Computed values

a collision-limit estimate on ωB97M-V//PBE0-D3(BJ) gives the gas-phase reaction SnF4(NMe3) → SnF4 + NMe3 (remark: not checked against measurements) a log10 k∞ (s⁻¹), upper bound, 200 °C of 3.1, a log10 k∞ (s⁻¹), upper bound, 300 °C of 5.8 and a log10 k∞ (s⁻¹), upper bound, 400 °C of 7.7.
r2SCAN ΔSCF on r2SCAN+rVV10 geometries gives a C atom (bonded to 3 H and C) of intact adsorbed EtOH on uncovered (100) face of copper (adsorption density 0.99 nm⁻²) (remark: not checked against measurements; the hole is probably overscreened in this small cell) a core-level C 1s binding-energy shift (relative to C bonded to 3 H and C in gaseous EtOH, after adding the adsorbate-free surface's work function) of -1.11 eV and a final-state (screening) part of the C 1s shift (relative to C bonded to 3 H and C in gaseous EtOH, after adding the adsorbate-free surface's work function) of -2.20 eV.
r2SCAN predicts that a Zn atom (bonded to 4 O; 3.15 Å from the defect) at interstitial H (charge -1; as H on metal; nearest metals Zn at 1.6 Å, Zn at 1.7 Å, Zn at 2.5 Å, Zn at 2.9 Å and Zn at 3.1 Å) in low-density non-crystalline InGaZnO4 (mass density 5.53 g/cm³) (remark: such values missed their lab check; a learned potential made the glass; usually not the lowest form at this charge; includes a lasting rearrangement of the glass) has a ⁶⁷Zn quadrupolar coupling constant C_Q of -23.0 MHz and an EFG asymmetry parameter η of 0.77.
transition-state theory on rev-vdW-DF2//r2SCAN+rVV10 gives the reaction SiCl2(g) + Cl* → SiCl3* (insertion in a surface bond) at a surface Si atom on Cl-terminated Si(001)-(2×1) (surface supercell of 2.36 nm²) (remark: not checked against measurements) a log10(rate/s⁻¹) per free site from the gas at 1 Torr, 400 °C of -0.4, a log10(rate/s⁻¹) per free site from the gas at 1 Torr, 600 °C of 0.0, a log10(rate/s⁻¹) per free site from the gas at 1 Torr, 800 °C of 0.3, a log10(rate/s⁻¹) per free site from the gas at 1 Torr, 1000 °C of 0.6, a log10 k (s⁻¹) for barrier crossing from the adsorbed state, 400 °C of 8.7 and a log10 k (s⁻¹) for barrier crossing from the adsorbed state, 600 °C of 9.3.
LC-ωPBE-D3(BJ)/SMD//B3LYP-D4 predicts that the GeH(GeH3)2-H + HO2⁻ reaction (aqueous Ge–H oxidation, Ge cluster model) (2 additional explicit water molecules, 1 M etchant, single-step oxidation) (remark: this method missed its lab check) has a reactant-complex free energy at 25 °C, referenced to the free reactants of 28.1 kJ/mol, a Gibbs free energy of the transition state (Ge–O and H–O formation, Ge–H and O–O cleavage) relative to the separated reactants at 25 °C of 165.1 kJ/mol and a G(product complex) − G(separated reactants) at 25 °C of -333.1 kJ/mol.
HSE06 predicts that an O vacancy near the interface in HfO2/SiO2/Si(110) (amorphous HfO2 side of the first SiO2/HfO2 boundary, interface 2, depth 3.5 Å, site coordinated to 3 Hf) (remark: one site in one model) has a net spin magnetic moment in charge state 0 of 0.00 Bohr magnetons and a closest Hf–Hf distance across the vacancy at charge 0 of 3.39 Å.
r2SCAN predicts that cobalt disilicide (space group Fm-3m) (fluorite phase, (111)[-1-12] shear deformation with the remaining strain components free to relax) (remark: past the first instability in r2SCAN) has a shear-induced dilatation at 35% shear strain of -0.8 %, a shear-induced dilatation at 38.5% shear strain of -0.8 % and a shear-induced dilatation at 42% shear strain of -1.2 %.
rev-vdW-DF2 on r2SCAN+rVV10 geometries predicts that the reaction Si-CH3 + NH3 → Si-NH2 + CH4 of one molecule with one Si-CH3 bond in hydrogenated amorphous silicon carbonitride (a-SiCN:H, 39 at.% H, Si36N22C28H54 cell) (lowest identified by screening such bonds) (remark: the same calculation in r2SCAN+rVV10 missed its lab check on reaction energies; the glass is a bond-switching model) has a reaction energy (relative to the gas-phase molecule and pristine glass, by-product in the gas phase, negative if exothermic) of -0.94 eV.
r2SCAN ΔSCF on r2SCAN+rVV10 geometries gives an O atom (in Cl3MoO; bonded to Mo) of the adsorbed product of the step O-H* + MoOCl4 → O-MoOCl3* + HCl on surface-hydroxylated (0001) α-Al2O3 (areal density of bridging OH = 15.3 nm⁻²) (adsorption density 0.73 nm⁻²) (remark: its lab check passed, but had no case like this; the product may have lower forms; less sure, as electrons probably drifted into a level that the hole pulls down) an EB(O 1s) (adsorbate-free surface E_vac = 0, calibrated to one experimental line) of 535.07 eV, a ΔBE(O 1s) vs. the substrate peak of 0.83 eV and a screening component of the substrate-referenced oxygen 1s binding-energy shift of -1.38 eV.
ωB97M-V/C-PCM//B3LYP-D4 predicts that the cleavage of the Ge–O bond by HCl in water for the Ge(OGeH3)(OH)2-OGeH3 cluster model of GeO2 (associative route in 1 M pre-associated etchant with 3 extra explicit solvent waters) (remark: this method missed its lab check; the change with temperature is unreliable) has a per-bond log10 TST rate (rate in s⁻¹) for 1 M preassociated etchant at T = 80 °C of 9.4.
HSE06 on r2SCAN geometries gives an O atom (bonded to 1 Ga and 2 Zn at 1.80 to 2.01 Å) in amorphous indium gallium zinc oxide with an atomic ratio of In:Ga:Zn = 2:1:2 (pristine structure from quench run 3) (remark: such values missed their lab check; a learned potential made the glass; the sign means little, as η is near 1) an oxygen-17 quadrupolar coupling C_Q of 3.37 MHz.
HISS predicts that interstitial H near the interface of Al2O3 on As-terminated In0.5Ga0.5As(001) (1.6 Å into the In0.5Ga0.5As from interface 2, the lower As-terminated (001) face of In0.5Ga0.5As against Al2O3, bonded to 1 As at charge +1, bonded to 1 As at charge -1, Fermi level at the VBM of In0.5Ga0.5As, against H2 molecules) (remark: one site in one model; not converged with the cell's size; not checked against measurements) has an E^f (q = -1) of 0.94 eV.
r2SCAN+rVV10 gives calcium-doped HfO2 in the polar Pca2_1 phase, Ca on 3.12% of cation sites with compensating V_O on 1.56% of O sites (epitaxially strained to the (111) plane of the polar phase at -1% biaxial strain, in its own lowest-energy orientation, single Hf31CaO63 SQS) a cell volume normalized per cation site of 32.91 Å3 and an in-plane film stress, averaged over the two in-plane directions (tensile > 0) of -3.9 GPa.
r2SCAN-D4//ωB97X-D3(BJ) gives the gas-phase dissociative ionization e⁻ + PtMe → Pt⁺ + CH3 + 2 e⁻ (remark: not checked against measurements) a reaction threshold energy from thermochemistry at 0 K of 12.15 eV.
optB88-vdW//rev-vdW-DF2 gives the reaction AlHI2* → AlHI* + I* on Al/Ir-terminated IrAl(110) (remark: the same calculation in rev-vdW-DF2 missed its lab check; the barrier may be too low, as DFT didn't follow the whole path) an apparent activation energy relative to the gas-phase reactant of -2.94 eV.
r2SCAN + Landauer transport predicts that the (11-24)[1-100] symmetric tilt grain boundary in hcp Ru (remark: this method missed its lab check; may not be converged) has a RA product of 0.741 fΩ m², a 1 − T̄ (T̄ = mean electron transmission probability) of 56.6 % and a Landauer–Büttiker conductance per unit area of 0.7645 ×10¹⁵ S/m².
r2SCAN+rVV10 predicts that the reaction O-H* + AlMe2Cl → O-AlMeCl* + CH4 (first ligand exchange) on hydroxylated monoclinic HfO2(-111), with 2.3 terminal OH and 2.3 bridging OH per nm² (simulation cell of area 1.31 nm²) has a vacuum-referenced highest occupied level of the unreacted slab of -7.02 eV, a slab ε_LUMO referenced to the vacuum level (before reaction) of -2.18 eV and a change in the slab's outward dipole per supercell on going from the initial surface to the saddle point of -0.12 e Å.
RPBE on r2SCAN geometries predicts that Zn substituting for Ta in amorphous Ta2N (mean value over the sites sampled) (remark: not checked against measurements; a learned potential made the glass; only 1 site gave a value; sites were chosen for an easy hop of the host's atom) has an Eb(solute–V_Ta), neighbouring pair, positive for attraction of 0.39 eV.
r2SCAN+rVV10//rev-vdW-DF2 gives the reaction Mo(CH2CHCH2)4(g) + 2 H2(g) → Mo(s) + 6 C2H4(g) (remark: this method missed its lab check, putting depositions too far uphill) an E_elec(products) − E_elec(reactants) of 0.85 eV, a free energy of reaction, ΔGr, at 200 °C and a partial pressure of 1 bar for each gas of -2.07 eV, a free energy of reaction, ΔGr, at 300 °C and a partial pressure of 1 bar for each gas of -2.68 eV and a free energy of reaction, ΔGr, at 400 °C and a partial pressure of 1 bar for each gas of -3.27 eV.
r2SCAN gives an O atom (neighbours Ga at 1.82 Å (which has 3 O), Zn at 2.01 Å (5 O), Zn at 2.02 Å (5 O), In at 2.40 Å (6 O); 2.68 Å from the defect) at an O vacancy (charge +1; the missing O was bonded to 2 In, 1 Ga and 1 Zn; nearest metals Ga at 1.8 Å, Zn at 2.0 Å, In at 2.5 Å, In at 3.0 Å and Ga at 3.5 Å) in amorphous In-Ga-Zn oxide (In:Ga:Zn = 5:1:3) (remark: not checked against measurements; a learned potential made the glass; this form is never the stable one in HSE06) an A_iso(¹⁷O) of -22.3 MHz, a smallest-magnitude principal value of the ¹⁷O hyperfine tensor of -10.7 MHz, a principal ¹⁷O HFCC (middle in magnitude) of -11.0 MHz and a ¹⁷O hyperfine coupling Azz (largest-magnitude principal value) of -45.3 MHz.
PBEsol (partly with r2SCAN force constants) + T-matrix and Boltzmann transport gives C on B's site in cubic BAs (space group F-43m) (charge +1, no free-carrier scattering, 1e20 defects/cm³) (remark: the same calculation in r2SCAN missed its lab check on dopants that give free carriers) a mean phonon-defect scattering rate τ⁻¹ at a frequency of 1.5 THz of 0.0051 ns⁻¹, a mean phonon-defect scattering rate τ⁻¹ at a frequency of 2 THz of 0.020 ns⁻¹, a mean phonon-defect scattering rate τ⁻¹ at a frequency of 3 THz of 0.16 ns⁻¹, a mean phonon-defect scattering rate τ⁻¹ at a frequency of 4 THz of 1.2 ns⁻¹, a mean phonon-defect scattering rate τ⁻¹ at a frequency of 6 THz of 5.2 ns⁻¹ and a mean phonon-defect scattering rate τ⁻¹ at a frequency of 8 THz of 6.6 ns⁻¹.
ωB97M(2) with measured sublimation enthalpies gives the reaction Rh(EtCp)(cod)(g) + 81/2 H2O2(g) → Rh(s) + 15 CO2(g) + 51 H2O(g) (cod: 1,5-cyclooctadiene) (remark: the same calculation in ωB97M-V missed its lab check) a ΔHr at 298 K of -133.47 eV.
r2SCAN on HSE06 geometries gives the vacancy–vacancy complex (V_Si–V_O) in alpha-quartz silicon(IV) oxide (charge +1, spin 1/2, about C1 symmetry, nucleus: O with 2 Si at 1.58 to 1.62 Å, 2.39 Å from the atom with the most spin) (remark: this charge is never the stable one) a ¹⁷O nuclear quadrupole coupling e²Qq/h of -4.58 MHz and an integrated spin magnetization in the atom's Voronoi volume of 0.052 electrons.
r2SCAN+rVV10 predicts that the reaction B-N + HF → B-F + H-N of one molecule with one B-N bond in amorphous SiBCN with 8% H (modelled as Si28B24N54C8H10) (at one 1.46 Å bond picked as typical, with the attacked B bonded to 3 N, and the leaving N to 1 B and 2 Si at angles of 81° and 83° to the bond, at the transition state) (remark: the glass is a bond-switching model; the highest of 2 saddles; a higher saddle may lie on the way) has a QTAIM charge of the attacked B center of 2.23 e, a net Bader charge on the departing N of -2.25 e, a Bader charge on the F atom of the molecule of -0.80 e and a net Bader charge on the transferring H of 0.65 e.
r2SCAN+SOC + Boltzmann transport with a constant mean free path gives Rh2CaGe2 (space group I4/mmm) (after r2SCAN structural relaxation) (remark: the same calculation in r2SCAN missed its lab check; the mean Hall coefficient's sign depends on the scattering that is assumed) an ordinary RH at 295 K (H ∥ a, low-field limit, negative if electron-like) of 2.56 ×10⁻¹⁰ m³/C, an ordinary weak-field Hall coefficient at 295 K with the field along the c axis (negative for electron-like carriers) of -5.45 ×10⁻¹⁰ m³/C and a direction-averaged ordinary low-field Hall coefficient RH at 295 K (negative for electrons) of -0.109 ×10⁻¹⁰ m³/C.
non-spin-polarized r2SCAN+rVV10//rev-vdW-DF2 in VASP predicts that the reaction cyclo[CH(SiH3)CHCHCHCH]* → (Cp)* + SiH3* on CsCl-type RuSi(110) (remark: the same calculation in rev-vdW-DF2 missed its lab check; these minima needn't be the lowest) has an activation barrier of the forward step, referenced to the local minimum just before the saddle point of 1.050 eV and an intrinsic reverse barrier from the local minimum adjoining the transition state on the product side of 0.264 eV.
ωB97M-V//PBE0-D3(BJ) predicts that the gas-phase reaction MoO2Br2 + SiH4 → MoO2HBr + SiH3Br (remark: not checked against measurements) has a reaction enthalpy at 298 K of 47.0 kJ/mol, a Gibbs free energy of reaction at 298 K and 1 bar of 40 kJ/mol, a Gibbs free energy of reaction at 500 K and 1 bar of 34 kJ/mol and a Gibbs free energy of reaction at 700 K and 1 bar of 28 kJ/mol.
PBE0-D3(BJ) gives gaseous [BeH2]2 a shortest centre–ligand Be–H bond length of 1.335 Å, a max. Be-H bond length (central atom to ligand) of 1.480 Å, an intrinsic atomic orbital charge on the central Be of 1.30 e, a q_Bader(Be), central atom of 1.66 e and a spacing between the two central atoms of 2.007 Å.
ωB97M-V//ωB97X-D3(BJ) predicts that gaseous AsFCl⁻ (singlet, anion of: chlorofluoroarsenic) has an E(triplet) − E(singlet) of 0.17 eV.
r2SCAN-D4//ωB97X-D3(BJ) predicts that the OH⁻ + Nb DEA channel of gaseous Nb(OH) (remark: not checked against measurements) has a reaction threshold energy from thermochemistry at 0 K of 3.03 eV.
r2SCAN predicts that an ordered alloy with As on 1 of 8 N sites in AlN (space group P63mc) (wurtzite structure, neutral Al8N7As cell of symmetry P3m1, in shear on (10-10) along [-12-10], other stresses relaxed) has a true (Cauchy) shear stress when sheared by 1.4% of 1.48 GPa, a true (Cauchy) shear stress when sheared by 3.5% of 3.66 GPa, a true (Cauchy) shear stress when sheared by 7% of 7.06 GPa, a true (Cauchy) shear stress when sheared by 10.5% of 9.98 GPa, a true (Cauchy) shear stress when sheared by 14% of 12.1 GPa and a true (Cauchy) shear stress when sheared by 15.8% of 12.6 GPa.
r2SCAN+rVV10 predicts that an isolated slab with 4 metal-atom layers built from bulk P42/nmc Hf0.5Zr0.5O2 in the (100) orientation (hkl relative to a 3.6 Å × 3.6 Å × 5.2 Å cell, alternating Hf and Zr cation planes, unpassivated) (remark: not checked against measurements; the film left that phase as it relaxed, and what it became depends on the search) has a mean Bader charge of the cations in cation layer 1, counted inward from the surface and averaged over the two faces of 2.61 e and a mean Bader charge of the cations in cation layer 2, counted inward from the surface and averaged over the two faces of 2.63 e.